Simulation summary

HSE06 predicts that a (010) film of Zr2PtGe (about 8 Å thick (on the ordered crystal's own axes), with Au for the outermost Pt) has an electronic density of states near the Fermi level (within about 0.2 eV) of 0.617 states/eV per atom. r²SCAN gives the Li_i^× defect in As3Ga5InP3 (P3m1) (36-atom cell) a largest displacement magnitude among host-lattice atoms of 0.301 Å. r²SCAN+rVV10 gives the Ge_Sb defect (site 4 of 6) in Al3GaIn2Sb6 (Pm) (1 in 24) (remark: doubtful) a substitutional energy of 0.8 eV. PET-OMat-S (machine-learned potential) gives the V_S^× defect (site 1 of 5) in Pb3S5Zn2 (Cm) (30-atom cell, from the pure elements) an E_form of 2.8 eV. r²SCAN predicts that Pd8TiV3 (C2/m) has an electronic density of states near the Fermi level (within about 0.4 eV) of 0.787 states/eV per atom and an energy relative to the composition-weighted average of VPd2 and TiPd2 in their Immm forms of 3.789 meV atom⁻¹. r²SCAN predicts that the H_i^× defect in Cl6IrLiNa2 (R3) (40-atom cell) has a largest displacement magnitude among host-lattice atoms of 0.854 Å. r²SCAN predicts that FeIn3Pt12 (P4/mmm) has an a of 3.990 Å and a lattice parameter c of 15.89 Å. HSE06 gives the (110) surface of Ta2SnO6 (C2/m) (14.1 Å film) (remark: doubtful: the cells may differ in a second way, such as a distortion that only some of them made, so their differences needn't come from the stated change) a surface energy γ of 0.5 J/m2.